formula & space group & case & method & remark & result \\
\hline
tetragonal Hg$_{2}$CdZnSe$_{4}$ & P-42m, No. 111 & - & r²SCAN & - & magnetic moment per atom 0.00 μB per atom \\
Cd3Zn5Br16 & P21/m & (001) surface & r2SCAN+rVV10 & - & γ$_{surf}$ 0.08 J m⁻² \\
Cu2ZnSiS4 & Pc & - & r²SCAN & - & maximum directional lattice thermal conductivity at room temperature from the Boltzmann transport equation with r2SCAN 6.72 W m-1 K-1 \\
cubic Ti$_{3}$CdN & Pm-3m, No. 221 & no spin & r²SCAN & - & cell volume per atom 14.5 Å³ per atom \\
Zn4In2As3I5 & Pmm2 & - & r²SCAN & - & formation energy -0.51 eV/atom \\
tetragonal Fe$_{3}$Te & P4/nmm, No. 129 & - & r²SCAN & - & ρ$_{calc}$ 6.34 g/cm³; signed distance to the hull of all other phases (positive above) 75 meV atom⁻¹; cohesive energy E$_{c}$ 4.06 eV/atom; density of states at the Fermi energy 0.42 per eV per atom \\
monoclinic RuO$_{2}$H & P2$_{1}$, No. 4 & - & r²SCAN & - & cell volume per atom 8.2 Å³ per atom \\
cubic PbPtS & P2$_{1}$3, No. 198 & - & r2SCAN+rVV10 & - & magnetic moment per atom 0.00 μB per atom \\
Ga2BiSb & I-42d & (110) surface & r2SCAN+rVV10 & - & IP 4.41 eV \\
hexagonal TaS$_{2}$ & P6$_{3}$mc, No. 186 & - & r2SCAN, for the best-conducting or the mean polarisation & - & interband onset energy (interband ε₂ = 1, best-conducting or average polarisation) 1.92 eV; lowest plasmon energy (best-conducting or mean polarization) 1.14 eV \\
Ga4OSe4 & P-3m1 & - & r²SCAN & - & calculated VBM–CBM gap 1.85 eV \\
tetragonal Be$_{3}$P$_{2}$ & I-42d, No. 122 & - & HSE06 with spin-orbit coupling where it matters, averaged at 300 K, over all directions & - & avg. m$_{h}$* at the HSE06 level 0.36 m_e \\
HfBeSi & Pmmm & - & optB86b-vdW & - & ρ$_{calc}$ 8.46 g/cm³; signed distance to the hull of all other phases (positive above) 97 meV atom⁻¹; density of states at the Fermi energy 0.11 per eV per atom \\
rhombohedral Pd$_{4}$ZnAl$_{3}$ & R3, No. 146 & - & r²SCAN & - & intermediate principal plasma energy normalized to the largest 1; total solar absorptance of a smooth, flat surface 37 %; T$_{vis}$ (daylight, 10 nm thick film) 35 %; plasmonic FOM (−Re ε/Im ε) at 800 nm 0.57; spectral reflectance at 800 nm 61 %; reflectance difference between polarizations at 800 nm 5 points \\
monoclinic Rb$_{2}$PbGe & C2, No. 5 & temperature: 300 & Boltzmann equation in r2SCAN+rVV10 & - & mean phonon thermal conductivity κ$_{ph}$ at room temperature calculated using r2SCAN with van der Waals corrections 0.24 W m-1 K-1; smallest eigenvalue of the κ$_{L}$ tensor at room temperature (r2SCAN-BTE) 0.22 W m-1 K-1; lattice thermal conductivity anisotropy ratio κ$_{max}$/κ$_{min}$ at room temperature (BTE, r2SCAN) 1.24; mean ratio of phonon line width to phonon frequency at room temperature (DFT-BTE, r2SCAN) 6.66 %; proportion of κ$_{L}$ due to wave-like phonon tunnelling at room temperature (Boltzmann equation, r2SCAN) 41.90 % \\
monoclinic SrCa$_{3}$Al$_{2}$Ge$_{2}$O$_{12}$ & Pm, No. 6 & - & r2SCAN+rVV10 & the magnetic order is undecided & maximum on-site magnetic moment 0.17 μ_B; magnetisation μ$_{0M}$ 0.10 T; magnitude of the spin polarisation of the Fermi-level density of states 47 %; energy of the lowest non-ferromagnetic order relative to the ferromagnetic state 1 meV per magnetic atom \\